DFT results

At the DFT-HSE06 level, SrCo2Ga2 [Fddd] shows a computed band gap of 0.30 eV. According to optB86b-vdW+SOC, VSnO<sub>4</sub> [P-42<sub>1</sub>m] (2/2 SL) has a largest spin moment on one atom of 0.990 μB and a largest orbital moment on one atom, in size of 0.026 μB. According to MACE-MPA-0 (machine-learned potential), Co2TeSeS2 [P21] (2 + 2 superlattice) has a shear modulus (Hill average) of 59.28 GPa, a Young's modulus (Hill average) of 150.0 GPa, a Poisson's ratio (Hill average) of 0.265, a longitudinal speed of sound in a polycrystal of 5.337 km/s, a transverse speed of sound in a polycrystal of 3.016 km/s and an elastic Debye temperature of 392.3 K. According to DFT (LDA), an isolated sheet of CrSCl (remark: doubtful) has an ionization energy of 6.33 eV.